Relaxed structures from a DFT study of the aqueous cleavage of the Si-O bond of SiH2(SiH3)-OH (a cluster model of silicon) by water (helped by H3PO4); 3 further explicit waters

They can include metastable forms and fragments. Learned potentials proposed many of the starting structures.

The reactants' complex (17 H, 9 O, 1 P and 2 Si atoms, singlet), relaxed in B3LYP-D4 in a continuum of water:
29
pbc="F F F"
Si -1.304 2.292 3.012
Si -1.281 2.727 0.701
O -0.491 1.49 -0.1
O 1.95 0.87 0.641
O -0.655 -2.575 -1.789
P 0.876 -2.61 -2.17
O 1.689 -3.206 -0.956
O 1.358 -1.117 -2.263
O 1.091 -3.427 -3.384
O 1.291 -1.755 1.209
O -1.209 -1.131 0.331
O -0.387 0.716 -2.717
H -2.028 3.367 3.741
H -1.98 0.995 3.279
H 0.086 2.215 3.534
H -2.655 2.753 0.142
H -0.623 4.029 0.413
H 0.464 1.294 0.164
H 1.844 -0.08 0.884
H 2.561 0.873 -0.113
H -0.904 -2.016 -0.987
H 1.598 -2.691 -0.094
H 0.664 -0.404 -2.497
H 0.32 -1.6 1.107
H 1.418 -2.157 2.083
H -1.08 -0.166 0.166
H -2.077 -1.228 0.751
H -0.049 1.434 -3.275
H -0.49 1.108 -1.815

The products' complex (17 H, 9 O, 1 P and 2 Si atoms, singlet), relaxed in B3LYP-D4 in a continuum of water:
29
pbc="F F F"
Si -0.447 -0.699 -3.109
Si -2.091 0.741 -2.249
O 2.414 -0.775 -0.448
O 0.605 -2.577 0.534
O 1.322 0.56 2.893
P 0.026 0.656 2.028
O 0.545 1.068 0.589
O -0.631 -0.763 1.897
O -0.941 1.615 2.623
O 3.252 -0.958 2.141
O -1.412 1.624 -1.009
O -2.726 2.795 0.94
H 0.832 0.031 -3.311
H -0.209 -1.843 -2.194
H -0.909 -1.229 -4.42
H -2.583 1.66 -3.31
H -3.261 -0.027 -1.741
H 1.837 0.002 -0.298
H 1.284 -2.064 0.034
H 0.011 -2.938 -0.143
H 2.07 -0.077 2.596
H 2.842 -0.648 -1.308
H -0.133 -1.474 1.355
H 3.138 -1.873 2.444
H 3.122 -0.987 1.164
H -2.006 2.1 -0.35
H -0.193 1.259 -0.083
H -2.146 2.388 1.633
H -3.612 2.434 1.102

An intermediate (17 H, 9 O, 1 P and 2 Si atoms, singlet), relaxed in B3LYP-D4 in a continuum of water:
29
pbc="F F F"
Si -1.717 -0.882 -0.875
Si -1.918 -0.14 1.342
O -1.263 -1.755 2.099
O -0.84 3.022 -0.664
O 0.982 -2.563 1.383
P 1.907 -1.684 0.568
O 3.403 -1.846 1.145
O 1.475 -0.193 0.893
O 2.014 -1.938 -0.902
O -2.633 1.647 0.636
O 1.882 -0.113 -2.869
O 1.57 1.703 -0.929
H -3.077 -0.85 -1.479
H -0.851 0.036 -1.652
H -1.189 -2.264 -0.979
H -3.22 -0.305 2.016
H -0.918 0.705 2.011
H -1.335 -1.842 3.065
H -0.63 3.867 -0.237
H 0.027 2.555 -0.763
H -0.301 -2.097 1.814
H 3.462 -1.78 2.113
H 1.598 0.513 0.189
H -1.958 2.209 0.127
H -3.463 1.659 0.132
H 1.912 -0.831 -2.181
H 1.058 -0.266 -3.356
H 2.342 2.289 -0.899
H 1.68 1.146 -1.749
